Bi₃SbTe₆ in #11 by hybrid DFT (HSE06) -> calculated smallest direct gap 0.985 eV
Hf₂PtSe₄Te₂, neutral Pt antisite on the Se site (site 3 of 4) in a sheet, 27 atoms per supercell by mTASK -> electron affinity 4.5 eV